Computed values

We ran PW91 on ordered Ge0.25Si0.75O2 in C2/m and found that its calculated direct band gap is 4.175 eV.